DFT results

crystal, system, method, remark, "adsorption energy (in its physisorption well on the way in from above, negative if bound) [eV]"
"one Ne atom on free-standing monolayer h-BN with a 16-atom hole (four rings, fused as in pyrene) whose 10 rim atoms each carry one H", "the relaxed defect's two sides differ, and one is called the upper", rev-vdW-DF2 on r²SCAN+rVV10 geometries, r2SCAN+rVV10 missed its lab check on the few such cases measured, -0.044